Compound, Symmetry, Case, Functional, Ionization potential (IP) [eV]
(11-20)-oriented Sr3SSe2 surface, P-3m1, film 10.8 angstroms in thickness, HISS, 4.83